Computed values

[r2SCAN on r2SCAN+rVV10 geometries] p(2×2)-O/Ir(111) (0.25 ML, fcc hollow), surface Ir atom (bonded to O and 9 Ir, and to Si of the adsorbate; 1.2 Å below the adsorbate-free surface's top heavy atom) beside intact adsorbed SiBr4, coverage 0.98 per nm² (remark: at best metastable, as a reacted form is lower): Bader atomic charge q(Ir) in the electronic ground state = -0.12 e, final-state Bader charge of Ir, including the core-hole charge = -0.26 e